| crystal | space group | functional | remark | result | lab value |
|---|---|---|---|---|---|
| wurtzite magnesium telluride | - | PBEsol | - | calculated direct gap Eg,dir 2.390 eV | band gap = 3.49 eV (β, wurtzite, direct) |
| CdHgTe4Zn2 | P-4m2, tetragonal | r2SCAN | doubtful | lattice thermal conductivity κL along c at room temperature 1.280 W/m-K | - |